{"compound": "intermetallic Pd₁₂AuSn₃", "space_group": "P4/mmm", "method": "r²SCAN+D3(BJ)+SOC", "density of states within about 0.4 eV of the Fermi level [states/eV per atom]": 0.662}
{"compound": "terbium rhodium boride (TbRh₃B₂)", "space_group": "P6/mmm", "system": "substitutional carbon impurity at the boron site (C_B), substituted fraction x = 1/12", "method": "PET-OMat-S (machine-learned potential)", "substitution energy [eV]": 1.94}
{"compound": "rubidium platinum telluride (Rb₂PtTe₂)", "space_group": "Immm", "system": "(100)-oriented surface, 6.0 Å thick layer", "method": "HISS+SOC", "calculated band gap [eV]": 0.00}
{"compound": "SiC", "space_group": "Cm", "system": "substitutional phosphorus impurity at the silicon site (P_Si) (site 7 of 7), 7.14% P doping", "method": "DFT (r2SCAN)", "density of states within about 0.4 eV of the Fermi level [states/eV per atom]": 0.106}
{"compound": "tantalum molybdenum telluride (TaMoTe₄)", "space_group": "Pmn2₁", "system": "isolated sheet, 1 ML", "method": "DFT-LDA", "remark": "doubtful: it includes the strain energy of another functional's geometry", "formation energy [eV per atom]": -0.26}
{"compound": "intermetallic LaYInGa", "space_group": "P4mm", "system": "(110)-oriented surface, 10.4 Å thick layer", "method": "DFT-LDA", "calculated band gap [eV]": 0.00}
{"compound": "MgLa2ZrO6", "space_group": "P21/c", "system": "(010) surface, 5.8 Å film", "method": "TM", "remark": "doubtful: it includes the strain energy of another functional's geometry", "surface energy [J/m²]": 1.32}
{"compound": "Sc3VRu4", "space_group": "P4/mmm", "system": "(110) surface, 10.9 Å film", "method": "optB88-vdW", "remark": "doubtful: it includes the strain energy of another functional's geometry", "surface energy [J/m²]": 2.15}